Simulation summary

r2SCAN gives BaAg$_3$ (R$\bar{3}$m) a formation energy of -0.20 eV per atom.